Calculated properties

When adsorbed Si2H6 reacting with adsorbed Br to give adsorbed SiH3SiH2 plus adsorbed HBr on the Si-terminated (110) surface of Mo3Si precovered with 7.4 Br per nm² (lateral cell area: 1.35 nm²) is calculated with RPBE//rev-vdW-DF2 (remark: not checked against measurements; the layer rearranges into a higher form than its reference, and a lower one may exist; an adsorbed state may be short-lived), the ΔEr (each adsorbed species calculated separately) is 0.50 eV.

We ran RPBE//r2SCAN+rVV10 on the etch step (*Ge)(*Si)(*SiF)GeF + F(g) → (*Ge)(*Si)GeF2 + *SiF• (F• breaking the Ge-Si dimer bond, from the Ge side) on Si0.5Ge0.5(100)-2×1 capped with one F per dimer atom (at a site where one Ge atom starts bonded to F at 1.74, Si at 2.40, Si at 2.47, Ge at 2.44 Å, 1.22 nm² cell) (remark: not checked against measurements; one random arrangement of the alloy) and found that its ΔE from the separated reactants to the product is -2.85 eV.

We ran rev-vdW-DF2 on r2SCAN+rVV10 geometries on the reaction Te-O + NH3 → Te-NH2 + H-O of one molecule with one Te-O bond in amorphous TeO2 (at one 1.84 Å bond picked for a low transition state, with the attacked Te bonded to 4 O, and the leaving O to 1 Te) (remark: the same calculation in r2SCAN+rVV10 missed its lab check on reaction energies; a learned potential made the glass; the attacked bond doesn't fully break) and found that its overall reaction energy from the free gas molecule and guest-free glass to the product (negative if downhill) is 0.58 eV.

When SiH4(ads) → SiH3(ads) + H(ads) on NbSi2(10-12) (Si termination, I precoverage 5.2 nm⁻²) (lateral cell area: 1.53 nm²) is calculated with optB88-vdW//rev-vdW-DF2 (remark: not checked against measurements; the layer rearranges into a higher form than its reference, and a lower one may exist; an adsorbed state may be short-lived), the ΔEr (each adsorbed species calculated separately) is -0.67 eV.

When the reaction Ga(CH3)2* → GaCH3* + CH3* (decomposition of an adsorbed fragment; the group's CH3 moves to a surface Ge atom that is three or more bonds from its site, and its Ga atom bonds to a surface Ge atom that is bonded to its site) at neighbouring atoms of two dimers in one row (Ge-Ga(CH3)2 and Ge-CH3) on otherwise clean Ge(001)-(2×1) surface (lateral cell area of 2.56 nm²) is calculated with HSE06-D3(BJ)//r2SCAN+rVV10 (remark: not checked against measurements; the surface rearranged as it relaxed), the ΔE_rxn is -0.44 eV and the best-site reaction energy to the product, among the sites sampled is -0.74 eV.

We ran RPBE//r2SCAN+rVV10 on the ligand transfer F* + Ga(NMe2)3 → NMe2* + GaF(NMe2)2, which hands NMe2 to the added Al atom (originally bonded to 5 F) on α-AlF3(01-12) with one added AlF3 unit (1.92 nm² cell) (remark: not checked against measurements; the product has a lower form) and found that its reaction energy from the separated reactants to the separated products is 0.24 eV and its desorption energy of the product molecule is 0.86 eV.

We ran r2SCAN+rVV10//rev-vdW-DF2 on the reaction Al(CH3)* + H* → Al* + CH4* on Al/Cu-terminated η2-CuAl(001) (axes b < c < a) (remark: this method puts whole depositions too far uphill) and found that its ΔEr (each adsorbed species calculated separately) is -0.10 eV.

We ran rev-vdW-DF2 on surface AlH(CH3)2 splitting into AlH(CH3) and CH3, all adsorbed, on Al/Ni-terminated NiAl(110) precovered with 3.7 C5H5 (Cp) per nm² (lateral cell area: 1.64 nm²) (remark: this method puts whole depositions too far uphill; the layer rearranges into a higher form than its reference, and a lower one may exist) and found that its ΔEr (each adsorbed species calculated separately) is 0.31 eV.

We ran optB88-vdW//rev-vdW-DF2 on the surface step Ru(dmbd)(CO)3* → Ru(CO)3* + dmbd* on Ru(10-15) (dmbd: 2,3-dimethylbutadiene) (remark: this method puts whole depositions too far uphill) and found that its ΔEr (each adsorbed species calculated separately) is -0.98 eV.

We ran RPBE//rev-vdW-DF2 on the reaction CH3C(CH)CH* → CH3C(C)CH* + H* on Al/Cu-terminated θ-CuAl2(101) (remark: not checked against measurements; the surface itself rearranges) and found that its ΔEr (each adsorbed species calculated separately) is 0.41 eV.

When the elementary step Si3H8(ads) + Cl(ads) → SiH3SiH2SiH2(ads) + HCl(ads) on NiSi(010) (Ni/Si termination, axes b < a < c) is calculated with RPBE//rev-vdW-DF2 (remark: not checked against measurements; an adsorbate has partly split), the ΔEr (each adsorbed species calculated separately) is 0.60 eV.

When the surface reaction AlH3F(ads) + RuF4(ads) → RuHF4(ads) + AlH2F(ads) on Al/Ru-terminated RuAl(110) is calculated with RPBE//rev-vdW-DF2 (remark: this method puts whole depositions too far uphill), the ΔEr (each adsorbed species calculated separately) is -0.51 eV.

We ran RPBE//rev-vdW-DF2 on the elementary step CHOH* → CH* + OH* over Si/Ti-terminated C54-TiSi2(131) with lattice axes ordered a < b < c (remark: not checked against measurements) and found that its ΔEr (each adsorbed species calculated separately) is -1.72 eV.

We ran HSE06-D3(BJ)//r2SCAN+rVV10 with a CCSD(T) cluster correction on the reaction N-SiCl3* + NH2 → N-SiCl2(NH2)* + Cl (ligand's substitution by a radical; following N-H* + SiCl4 → N-SiCl3* + HCl; the grafted Si is bonded to one NH of the surface) on β-Si3N4 (0001) surface with NH2 and NH densities of 6.0 and 6.0 nm⁻², respectively (lateral cell area of 1.50 nm²) (remark: not checked against measurements) and found that its reaction energy from separated reactants to separated products is -0.03 eV.

We ran rev-vdW-DF2 on the migration of the cyclo[C(CH2CH2)CHCHCHCH] ligand from Ir(cyclo[C(CH2CH2)CHCHCHCH])(cod)* onto the Ir(100) surface, leaving Ir(cod)* (cod: 1,5-cyclooctadiene) (remark: this method puts whole depositions too far uphill; an adsorbate's ring lies on the surface, and has nearly left its metal) and found that its ΔEr (each adsorbed species calculated separately) is -1.09 eV.

We ran r2SCAN+rVV10//rev-vdW-DF2 on the reaction cyclo[C(C)CHCHCHCH]* → CHCHCHCHCC* on Rh(100) (remark: not checked against measurements) and found that its ΔEr (each adsorbed species calculated separately) is 0.04 eV.

When the reaction ZrCl4 → ZrCl3* + Cl* (dissociative adsorption) on fully dehydroxylated α-quartz SiO2(0001) surface terminated by siloxane bridges (lateral cell size 1.44 nm²) is calculated with RPBE//r2SCAN+rVV10 (remark: not checked against measurements; another bond may react more easily; may be largely strain), the ΔE_rxn (separated reactants → product) is 4.85 eV.

When the reaction Co(tmeda)* + O* → Co(CH3N(CH3)CH2CHN(CH3)CH3)* + OH* on Co(0001) (tmeda: tetramethylethylenediamine) is calculated with r2SCAN+rVV10//rev-vdW-DF2 (remark: this method puts whole depositions too far uphill), the ΔEr (each adsorbed species calculated separately) is 0.63 eV.

We ran HSE06-D3(BJ)//r2SCAN+rVV10 on the ligand transfer O* + TiF4 → O-TiF3* + F*, which hands F to a top Zr atom (originally bonded to 6 O) on bare m-ZrO2(-111) surface (A = 1.33 nm² per surface cell) (remark: not checked against measurements; the ligand ends on another atom) and found that its energy of reaction at the most stable site found, referenced to the separated reactants is -3.13 eV.

We ran r2SCAN on r2SCAN+rVV10 geometries on the reaction Ti-O + HF → Ti-F + H-O of one molecule with one Ti-O bond in SrTiO3 (amorphous) (at one 1.8 Å bond of the attacked TiO5 unit, selected for low transition-state energy, the leaving O bound to 1 Ti and 3 Sr at 100°, 100° and 106° from the bond) (remark: the same calculation in r2SCAN+rVV10 missed its lab check on reaction energies; a learned potential made the glass; other bonds change too; the search is unsure in glasses with a metal; the molecule falls apart with no barrier; the attacked bond doesn't fully break) and found that its overall reaction energy from the free gas molecule and guest-free glass to the product (negative if downhill) is -1.55 eV.

We ran optB88-vdW//rev-vdW-DF2 on the reaction CuI* + Zn* → ZnI* + Cu* on Cu(111) (remark: this method puts whole depositions too far uphill; an adsorbate has partly split) and found that its ΔEr (each adsorbed species calculated separately) is 0.11 eV.

We ran r2SCAN on r2SCAN+rVV10 geometries on the reaction P-O + CH3OH → P-OCH3 + H-O of one molecule with one P-O bond in Si32P4O74 model of phosphosilicate glass with one phosphorus atom per eight silicon atoms (minimum encountered when sampling such bonds) (remark: the same calculation in r2SCAN+rVV10 missed its lab check on reaction energies; the glass is a bond-switching model) and found that its overall reaction energy from the free gas molecule and guest-free glass to the product (negative if downhill) is -0.51 eV.

When Ta(CH3O)5(NH)* dissociation into Ta(CH3O)5* + NH* on the nitrogen-terminated (10-11) surface of ε-TaN is calculated with RPBE//rev-vdW-DF2 (remark: this method puts whole depositions too far uphill), the ΔEr (each adsorbed species calculated separately) is -1.12 eV.

When the elementary step *AlH(N(CH3)2) → *AlH + *N(CH3)2 on the Al termination of Ni2Al3(10-11) is calculated with r2SCAN+rVV10//rev-vdW-DF2 (remark: this method puts whole depositions too far uphill), the ΔEr (each adsorbed species calculated separately) is -0.19 eV.